compound	theory	remark	result
tellurium(101̄0) [P3₁21]/barium titanate (210) [P4mm] stack	r²SCAN+rVV10	-	work of separation W_sep 0.55 J m-2; d_min (film–substrate) 2.02 Å; interface dipole (ID) 1.66 eV
nickel monoaluminide (110) [Pm3̄m]/bismuth oxyselenide (103) [I4/mmm] stack	r²SCAN+rVV10	this method failed a lab check: work of separation	work of separation W_sep 1.17 J m-2
silver(111)/B-terminated titanium diboride (0001) interface	r²SCAN+rVV10	-	work of separation W_sep 2.88 J m-2; work of adhesion (capped at twice the metal surface energy) 2.48 J m-2; wetting angle 0 deg; vertical distance across the interface 2.12 Å
P-31m Ta2N(0001) on P21/c La2Si2O7(001)	r²SCAN+rVV10	this method failed a lab check: work of separation	work of separation W_sep 1.97 J m-2
P42/nmc HfO2(100) on Imma Zn2SnO4(100) [spinel (110)]	r²SCAN+rVV10	-	work of separation W_sep 2.30 J m-2; d_min (film–substrate) 1.94 Å; interface dipole (ID) -1.44 eV
tin(100)/brookite-structured titanium dioxide (001) interface	r²SCAN+rVV10	this method failed a lab check: a work of adhesion's change between two substrates	work of separation W_sep 0.48 J m-2; work of adhesion (capped at twice the metal surface energy) 0.48 J m-2; wetting angle 101 deg
scandium oxide (110) [Ia3̄]/silicon(110) [Fd3̄m] stack	r²SCAN+rVV10	-	work of separation W_sep 1.26 J m-2; d_min (film–substrate) 1.70 Å; interface dipole (ID) -2.59 eV
vanadium aluminum carbide (0001) [P6₃/mmc]/calcium dialuminate (111̄) [C2/c] stack	r²SCAN+rVV10	this method failed a lab check: work of separation	work of separation W_sep 2.06 J m-2
molybdenum dioxide (101̄) [P2₁/c]/SrCuAs(101̄0) [P6₃/mmc] stack	r²SCAN+rVV10	this method failed a lab check: work of separation	work of separation W_sep 1.40 J m-2
F-43m AlP(100) on R-3m CdCN2(01-12)	r²SCAN+rVV10	-	work of separation W_sep 1.17 J m-2; d_min (film–substrate) 1.89 Å; interface dipole (ID) 0.85 eV
carbon(0001) [P6₃/mmc]/CoGa₃(111) [P4₂/mnm] stack	r²SCAN+rVV10	-	work of separation W_sep 0.35 J m-2; d_min (film–substrate) 3.23 Å; ΔΦ (film relative to the substrate) -0.37 eV
tantalum nitride (101̄0) [P6̄m2]/iron diarsenide (101) [Pnnm] stack	r²SCAN+rVV10	this method failed a lab check: work of separation	work of separation W_sep 2.08 J m-2
silver gallium selenide (101) [I4̄2d]/magnesium silicon arsenide (101) [I4̄2d] stack, lattice match 2	r²SCAN+rVV10	-	ideal work of separation 0.91 J m-2; closest approach of atoms across the junction 2.37 Å; interfacial dipole step Δ_dip -0.11 eV
antimony(0001)/yttrium disilicate (111) interface	r²SCAN+rVV10	this method failed a lab check: a work of adhesion's change between two substrates	work of separation W_sep 0.37 J m-2; work of adhesion (capped at twice the metal surface energy) 0.37 J m-2; wetting angle 77 deg
boron nitride (0001) [P6₃/mmc]/tin tungstate (110) [Pnna] stack	r²SCAN+rVV10	-	work of separation W_sep 0.23 J m-2; d_min (film–substrate) 2.58 Å; interface dipole (ID) -0.32 eV
lanthanum monotelluride (100) [Fm3̄m]/chrome carbide (100) [Pnma] stack	r²SCAN+rVV10	-	work of separation W_sep 2.02 J m-2; d_min (film–substrate) 2.31 Å; ΔΦ (film relative to the substrate) -1.57 eV
P2/c ScNbO4(010) on R-3m MgCN2(01-12)	r²SCAN+rVV10	-	work of separation W_sep 1.01 J m-2; d_min (film–substrate) 2.13 Å; interface dipole (ID) 0.24 eV
aluminum arsenide (111)A [F4̄3m]/gallium arsenide (111)B [F4̄3m] stack, lattice match 3	r²SCAN+rVV10	-	ideal work of separation 2.59 J m-2; closest approach of atoms across the junction 2.45 Å; interfacial dipole step Δ_dip -0.47 eV
P4/mmm TiAl(101) on Fd-3m SrPd2(111)	r²SCAN+rVV10	-	work of separation W_sep 2.37 J m-2; d_min (film–substrate) 2.56 Å; ΔΦ (film relative to the substrate) 1.53 eV
Pm-3m ScRh3(100) on R-3m RbTmS2(10-11)	r²SCAN+rVV10	this method failed a lab check: work of separation	work of separation W_sep 1.75 J m-2
rhodium(111)/lead fluoride (110) interface	r²SCAN+rVV10	this method failed a lab check: a work of adhesion's change between two substrates	work of separation W_sep 0.73 J m-2; work of adhesion (capped at twice the metal surface energy) 0.73 J m-2; wetting angle 137 deg
P4/nmm PrOBr(001) on Fm-3m NiO(100)	r²SCAN+rVV10	-	work of separation W_sep 0.43 J m-2; d_min (film–substrate) 2.99 Å; interface dipole (ID) -0.51 eV
lanthanum hafnate (110) [Fd3̄m]/silicon carbide (110) [F4̄3m] stack	r²SCAN+rVV10	-	work of separation W_sep 1.41 J m-2; d_min (film–substrate) 1.67 Å; interface dipole (ID) -1.43 eV
lead(111)/niobium carbide (001) interface	r²SCAN+rVV10	-	work of separation W_sep 1.02 J m-2; work of adhesion (capped at twice the metal surface energy) 0.93 J m-2; wetting angle 0 deg; vertical distance across the interface 2.74 Å